First-principles data

Within OFR2, SnPdTe$_3$Se [P3m1] is found to have a density of states within about 0.2 eV of the Fermi level of 0.415 states/eV per atom.

Cu2FeSnS4 [I-42m] was studied in LDA (remark: not the ground state), where its net magnetic moment equals 0.48 μB/atom.